compound & case & functional & remark & result \\
\hline
HfO$_{2}$ (amorphous, 6.7 surface OH per nm²) & surface Hf atom (bonded to 6 O; 3.3 Å below the surface's top heavy atom; one of 4 alike) & r2SCAN ΔSCF on r2SCAN+rVV10 geometries & its lab check passed, but had no case like this; one small patch, and a learned potential made the glass; its calibration, in a metal, may not carry over; less sure for a transition metal in a compound & hafnium 4f7/2 ionisation energy referred to the vacuum level and calibrated against one measured line 20.79 eV \\
the reaction Ru(chd)(CO)3* → Ru(chd)(CO)2* + CO* on Ru(0001) precovered with 5.0 O per nm² & 1.59 nm² cell, chd: 1,3-cyclohexadiene & harmonic transition-state theory on RPBE//rev-vdW-DF2 & may be too fast, as any rise to the separated fragments isn't counted & log₁₀ of the forward rate constant k$_{f}$ (s⁻¹) at 200 °C 12.6; log₁₀ of the forward rate constant k$_{f}$ (s⁻¹) at 300 °C 12.7; log₁₀ of the forward rate constant k$_{f}$ (s⁻¹) at 400 °C 12.8; log10 of the reactive sticking coefficient at 300 °C, neglecting site blocking by the layer -6.3 \\
a-InGaZnO$_{4}$ cooled at a rate of 270 × 10¹² K/s & Zn atom (bonded to 4 O; 3.91 Å from the defect) at an O vacancy holding two H (charge 0; as two H on metals; the missing O was bonded to 2 In, 1 Ga and 1 Zn; nearest metals Ga at 1.8 Å, In at 2.2 Å, In at 2.3 Å, Zn at 2.3 Å and In at 3.6 Å) & LAK on r2SCAN geometries & such values missed their lab check; a learned potential made the glass & C_Q(⁶⁷Zn) 27.9 MHz \\
isolated system of one neutral potassium atom and one neutral iridium atom & lowest state identified, negative values mean the iridium end is negative & scalar-relativistic r2SCAN & - & dipole moment with the atoms 2.2 Å apart -6.66 D \\